Computed values

Zn4B6O13 [No. 217], valence-band holes by HSE06 + spin-orbit coupling → Seebeck coefficient at 300 K and a carrier concentration of 1e+18 cm⁻³ 786 μV K⁻¹, Seebeck coefficient at 300 K and a carrier concentration of 1e+19 cm⁻³ 588 μV K⁻¹, Seebeck coefficient at 300 K and a carrier concentration of 1e+20 cm⁻³ 390 μV K⁻¹, Seebeck coefficient at 300 K and a carrier concentration of 1e+21 cm⁻³ 192 μV K⁻¹